Calculated properties

r2SCAN+rVV10 predicts that defect chalcopyrite CdIn₂Te₄ [I4̄, No. 82] has a heat of formation of -0.47 eV/atom.

r²SCAN gives Mg₂Co₁₂P₇ [P6̄, No. 174] a heat of formation of -0.53 eV/atom.

r2SCANh predicts that BC₄N [P3m1, No. 156] has a heat of formation of -0.29 eV/atom.

r2SCAN+U gives Ba₂MnSiO₆ [P2₁, No. 4] a heat of formation of -2.89 eV/atom.

r2SCAN+U predicts that Co₃Fe₂F₁₅ [P1̄, No. 2] has a heat of formation of -2.31 eV/atom.

r²SCAN gives BeSiO₃ [P4₁22, No. 91] a heat of formation of -2.89 eV/atom.

GGA-PBE predicts that Y₃PbC [Pm3̄m, No. 221] has a heat of formation of -0.59 eV/atom.

r2SCAN+U predicts that Cs₂AgFeCl₆ double perovskite has a heat of formation of -1.54 eV/atom.

r²SCAN predicts that Li₂SrCa₂O₄ [R3m, No. 160] has a heat of formation of -2.71 eV/atom.

r2SCAN+rVV10 predicts that ZnGaAsTe [Pmm2, No. 25] has a heat of formation of -0.45 eV/atom.

r2SCAN+U predicts that FeSbOF6 [Imma] has a heat of formation of -2.28 eV/atom.

r2SCAN+rVV10 gives Rb₂AgBiCl₆ [Fm3̄m, No. 225] a heat of formation of -1.58 eV/atom.